Calculated properties

Task: estimate the rSCAN result for Cd2SnSiBi4 (I-4).
Answer: electronic density of states near the Fermi level (within about 0.4 eV) 0.108 states/eV per atom

Q: What does HISS give for ZnSnBi2 (I-42d) (+1.5% uniaxial strain parallel to [001])?
A: The calculated bandgap energy is 0.0 eV.

Task: estimate the r2SCAN+SOC result for Y4HfZrN6 (C2/m).
Answer: electronic density of states near the Fermi level (within about 0.4 eV) 0.186 states/eV per atom and ΔH_mix relative to Y2HfN3 (Immm) and Y2ZrN3 (Immm) -0.796 meV atom⁻¹

Task: estimate the DFT (r2SCAN) result for Y2In2GaN5 (R-3m).
Answer: average volume per atom 13 Å3/atom